Computed values

crystal & symmetry & case & functional & median speed of heat-carrying phonons along the highest-κ direction [km s⁻¹] & median τph (heat carriers, highest-κ direction) [ps] \\
\hline
CdCl2 & R-3m & at a temperature of 300 K & r2SCAN+rVV10 & 1.7 & 6.9 \\
berthierite (FeSb2S4) & Pnma & at 300 K & r²SCAN & 1.5 & 5.4 \\